[PET-OMAD-S+D3(BJ) (machine-learned potential)] GaAlN2 (space group Cm), ordered, space group Cm, 56% unlike pairs: atomic volume = 10.7 A^3/atom
[PBEsol] Ba2Ag2PAs (space group P-6m2): atomic volume = 25.9 A^3/atom
[r2SCAN] Co2Ni3Si10 (space group Immm), +1.5% strain applied along the [100] axis: atomic volume = 12.7 A^3/atom
[PBEsol] In4AlBN6 (space group P3m1), at a pressure of 4 GPa: atomic volume = 12.8 A^3/atom
[Tersoff (force field)] GeSi7 (space group R3), (0001) biaxial strain, ε = +0.8%: atomic volume = 18.8 A^3/atom
[LDA] AlBNAs (space group P-6m2), at a pressure of 1.5 GPa: atomic volume = 14.2 A^3/atom
[PBEsol] SrNbSbS6 (space group P312), +3% strain applied along the [0001] axis: atomic volume = 25.2 A^3/atom
[MACE-MPA-0 (machine-learned potential)] ScCu2InO4 (space group C2/m), (010) biaxial strain, ε = +3%: atomic volume = 14.3 A^3/atom